We ran r²SCAN on a neutral Te-on-Sb antisite in OsSbTe (space group P21/c) (36-atom cell) and found that its average nearest-neighbor outward relaxation at the defect site is -0.006 Å and its maximum host-atom displacement Δr_max is 0.083 Å. When substitutional magnesium on the cadmium site (Mg_Cd) (site 5 of 6) in Cd₆SSe₂Te₃ (space group Cm) (1-in-18 replacement) is calculated with PET-MAD-S 1.6 (machine-learned potential), the energy of substitution is -1.42 eV. When a neutral Se vacancy (site 1 of 3) in Cd2SSe (space group Pmm2) (32-atom cell) is calculated with HSE, the calculated maximum gap around the Fermi energy is 1.984 eV and the calculated energy gap between occupied and unoccupied states is 1.984 eV. When Y₂NiAs₂ (112̄0) (space group P6₃/mmc) (d_slab = 4.0 Å) is calculated with HSE03 (remark: doubtful: it includes the strain energy of another functional's geometry), the surface energy is 1.22 J/m^2. When Zr₂CoNiSb₂ (1 1 0) (space group I4̄2d) (d_slab = 4.3 Å) is calculated with HSE, the calculated energy gap is 0.00 eV. When Ga substituting for Pt in PtPd3 (space group P-6m2) (1 in 9) is calculated with HSE (remark: doubtful: it includes the strain energy of another functional's geometry), the energy of substitution is -2.46 eV. When ZrCd (1 0 1) (space group P4/nmm) (d_slab = 8.7 Å) is calculated with DFT-LDA, the DOS within ~0.2 eV of E_F is 1.052 states/eV per atom. When substitutional bromine on the sulfur site (Br_S) (site 6 of 7) in Ag₄CdGe₂S₇ (space group Cc) (1-in-14 replacement) is calculated with GGA-PBEsol (remark: doubtful: the moment doesn't fit the electron count, so bands are partly filled on this k-mesh), the total magnetization of the cell is 0.889 Bohr magnetons and the max. atomic spin moment m_s is 0.163 Bohr magnetons. We ran GGA-PBEsol on Fe₂Pt₂PdNi₂ (1 0 0) (space group C2/m) (d_slab = 8.1 Å) and found that its DOS within ~0.2 eV of E_F is 0.961 states/eV per atom, its spin polarisation near the Fermi level is -57.66 % and its max. atomic spin moment m_s is 3.066 Bohr magnetons. As measured, CaCO3 (R-3c) has a surface energy of 0.23 J/m² (single crystal, 298 K). We ran HSE on CaCO₃-IIIb (1 0 0) (space group P1̄) (d_slab = 8.7 Å) (remark: doubtful: it includes the strain energy of another functional's geometry) and found that its surface energy is 0.39 J/m^2. We ran EAM (force field) on PtAu₄ (1 0 1) (space group I4/m) (d_slab = 10.3 Å) and found that its surface energy is 0.74 J/m^2. When Ni₃Au₂In₂ (space group R3̄m) is calculated with GGA-PBEsol, the DOS within ~0.4 eV of E_F is 0.597 states/eV per atom, the Hill shear modulus is 30.46 GPa, the E_Hill is 85.29 GPa, the single-crystal elastic constant C11 is 206.0 GPa, the single-crystal elastic constant C12 is 141.7 GPa and the single-crystal elastic constant C13 is 101.8 GPa. We ran r²SCAN on a neutral Ca vacancy in CaIn3 (space group P63/mmc) (24-atom cell, Ca-rich) and found that its defect formation energy is 1.90 eV. We ran HSE12 on BaSiTe₃ (0 0 1) (space group P1̄) (d_slab = 7.9 Å) and found that its calculated energy gap is 2.18 eV. We ran r²SCAN on Ba₂SrReO₆ (space group C2/m) and found that its cell length a is 10.42 Å, its lattice constant b is 6.014 Å and its lattice parameter c is 6.117 Å. When Cs₂SnF₆ (space group P3̄m1) is calculated with DFT-LDA, the volume is 17.3 Å^3/atom. We ran r²SCAN on a neutral Ni vacancy (next to 4 Co, 6 Ni and 2 Pt) in Co2PtNi3 (space group Amm2) (36-atom cell) and found that its DOS within ~0.4 eV of E_F is 1.010 states/eV per atom, its spin polarisation near the Fermi level is -70.96 %, its total magnetization of the cell is 38.28 Bohr magnetons and its max. atomic spin moment m_s is 2.092 Bohr magnetons. When the (100) surface of Ir3Zn (space group Imm2) (6.8 Å film) is calculated with MGGAC, the work function Φ is 4.67 eV. When KNaSr2Br6 (space group R3) is calculated with GGA-PBEsol, the formation energy is -2.06 eV/atom. When a neutral aluminum-on-rhodium antisite (Al_Rh) in LaRhPd₂Al₄ (space group R3̄m) (32-atom supercell) is calculated with r²SCAN, the DOS within ~0.4 eV of E_F is 0.435 states/eV per atom. We ran r²SCAN on Cd₃Hg₂S₂Te₃ (0 1 0) (space group Cm) (d_slab = 6.6 Å) and found that its ionization potential is 5.59 eV. When a neutral zirconium-on-copper antisite (Zr_Cu) in Zr₂CuTe₄ (space group Fd3̄m) (28-atom supercell) is calculated with vdW-DF3-opt2, the DOS within ~0.4 eV of E_F is 0.667 states/eV per atom. When BaNi₃ (101̄0) (space group R3̄m) (d_slab = 11.7 Å) is calculated with GGA-PBEsol, the work function Φ is 3.30 eV. When Au₇Cu₂ (101̄0) (space group P6̄2m) (d_slab = 20.0 Å) is calculated with PET-OMAD-S (machine-learned potential), the surface energy is 1.25 J/m^2.